- surface-hydroxylated m-HfO2(001) (7.6 OH_br/nm²), Hf atom (bonded to 4 N, and to 2 O of the surface) of intact adsorbed Hf(NMe2)4, 0.95 nm⁻² coverage: HSE06 ΔSCF on r2SCAN+rVV10 geometries (remark: not checked against measurements; at best metastable, as a reacted form is lower; less sure for a transition metal in a compound) ΔE_b(Hf 4f7/2) with respect to Hf with 4 N nearest neighbors in gaseous Hf[N(CH3)2]4 0.66 eV